Simulation summary

orthorhombic AgCuAs₂S₂ (space group Pmn2₁) by SevenNet-l3i5 (machine-learned potential) → K_0 53 GPa
Hf3ZrNi7Ge6 (space group R-3m) by SevenNet-l3i5 (machine-learned potential) → K_0 166 GPa
Sn4S5Se3 (space group R3m) by r²SCAN → K_0 42 GPa
orthorhombic IrNiSi₂ (space group Pmc2₁) by PET-OMat-S (machine-learned potential) → K_0 186 GPa